With DFT (r2SCAN), we obtain for Hg substituting for In (site 3 of 6) in a sheet of In6Ga2TeSe7 (1 in 12) a net spin magnetisation per cell of 1 μ_B and a highest spin magnetic moment among all atomic sites of 0.090 μ_B.

With HSE12s, we obtain for a (010) film of SrNiF4 (about 7 Å thick (on the ordered crystal's own axes), with H for the outermost F) a net magnetization of 0.33 μB per atom.